Computed values

DFT (PBEsol) gives the band of the skeletal bend at CH bonded to two C and Ru (mixed with the bend of CH bonded to two C and Ru; skeletal bend at Ru bonded to five C and two O; the higher in wavenumber of 2 such; one mode per cell) at the reacting site before the step O-Ru(C5H5)* + H2O → O-Ru(OH)* + CpH (earlier: RuCp2 binds at O-H and loses Cp as CpH) on α-cristobalite SiO2(101) with a single-silanol density of 4.9 nm⁻² (slab model with a cell area of 1.6 nm²) (remark: such values missed their lab check in r2SCAN+rVV10) a ν̃_harm of 795 cm⁻¹.